First-principles data

## H_i defect in amorphous In-Ga-Sn oxide, cation ratio In:Ga:Sn = 4:1:1
r2SCAN results
remark: a learned potential made the glass; probably too shallow; leaves out levels buried in the valence band
site-to-site spread (SD) of the occupied H Kohn-Sham eigenvalue, charge state -1: 0.17 eV

## H at an interstitial site in amorphous In-La oxide (In:La = 5:1 at. ratio)
HSE06 (relaxed in HSE06) results
remark: a learned potential made the glass; probably too shallow; leaves out levels buried in the valence band
site-to-site spread (SD) of the occupied H Kohn-Sham eigenvalue, charge state -1: 0.29 eV